Computed values

CsNa2SbO4 (space group I-42m) was studied in HSE06, where its theoretical electronic band gap equals 4.26 eV.
Within HSE06, CmClF2 (space group Cmcm) is found to have a theoretical electronic band gap of 6.36 eV.
Within HSE06, Li2CdIrF8 (space group Cmmm) is found to have a theoretical electronic band gap of 2.08 eV.
Within HSE06, Na3Ca3IO8 (space group R-3m) is found to have a theoretical electronic band gap of 2.57 eV.
Within HSE06, Ag3In(AsO4)2 (space group C2/m) is found to have a theoretical electronic band gap of 2.03 eV.
Within HSE06, LaCmCl6 (space group P-6) is found to have a theoretical electronic band gap of 5.63 eV.
Cs2RuTe3O12 (space group R-3m) was studied in HSE06, where its theoretical electronic band gap equals 2.13 eV.
La4MnOSe6 (space group P63mc) was studied in HSE06, where its theoretical electronic band gap equals 2.78 eV.